Task: estimate the r2SCAN+rVV10 result for Y₆Sb₅S in C2/m (remark: metallic, and in good metals electrons carry most of the heat).
Answer: B/G ratio 1.57, longitudinal wave speed c_L 4.71 km s⁻¹, shear-wave speed c_s 2.77 km s⁻¹, mean sound speed 3.07 km s⁻¹, Debye temperature 300 K and κ_min 0.62 W/m·K

Task: estimate the r2SCAN+U result for MnVO₄ in C2/m.
Answer: enthalpy of formation -2.2 eV/atom

Q: What does r2SCAN+U give for W4MoO12 in P1?
A: The W–O nearest-neighbor distance is 1.79 angstrom and the Mo–O nearest-neighbor distance is 2.11 angstrom.

Task: estimate the r2SCAN result for Sr2PdPtN in P4/mmm.
Answer: orbital-resolved DOS at E_F for Sr 4d (eV⁻¹ per Sr atom) 0.24, orbital-resolved DOS at E_F for Pd 4d (eV⁻¹ per Pd atom) 0.044, orbital-resolved DOS at E_F for Pt 5d (eV⁻¹ per Pt atom) 0.34 and orbital-resolved DOS at E_F for N 2p (eV⁻¹ per N atom) 0.34